With DFT-r2SCAN, we obtain for Al2NiCo in Amm2 a density of states N(E) averaged over approximately EF ± 0.2 eV of 0.425 states/eV per atom and an average Fermi velocity of 4.485 10⁵ m/s.
With r2SCAN+rVV10, we obtain for Pt3RhLa2Ge4 in P-4m2 (remark: doubtful) a density of states N(E) averaged over approximately EF ± 0.2 eV of 0.553 states/eV per atom.
With DFT-PBEsol, we obtain for W2MoGe in Ama2 (on the lattice of MoCr2Ge) a density of states N(E) averaged over approximately EF ± 0.2 eV of 0.383 states/eV per atom.
With OFR2, we obtain for MgRh6Ni in C2/m (remark: doubtful: the average over energy may be far from the value at the Fermi level itself, and can even change the other way) a density of states N(E) averaged over approximately EF ± 0.2 eV of 1.118 states/eV per atom.
Calculations on Mg3AuRh4 in I4/mmm with DFT (LDA) (remark: doubtful: it includes the strain energy of another functional's geometry) yield a formation energy per atom of -0.28 eV per atom.
Calculations on Al3B3N4As2 in P3m1 (-1.5% biaxial strain in the (0001) plane, other dimensions held) with r2SCAN+rVV10 yield a calculated band gap of 0.00 eV.
Calculations on KPN2 in Fd-3m with DFT-r2SCAN yield an average volume per atom of 12.7 Å^3/atom.
Calculations on PdMoS4 in P21/c with SevenNet-0 (machine-learned potential) yield a Hill shear modulus of 18.34 GPa, a Hill Young's modulus EH of 51.54 GPa, a Poisson's ratio (Hill) of 0.405, a longitudinal wave velocity of the polycrystalline aggregate of 4.650 km/s, a polycrystalline transverse sound velocity of 1.855 km/s and a Debye temperature (elastic) of 242.5 K.